Calculated properties

formula, symmetry, functional, theoretical electronic band gap [eV]
WRu3Ga2, "P4/mmm, no. 123", HSE06 hybrid DFT, 0.00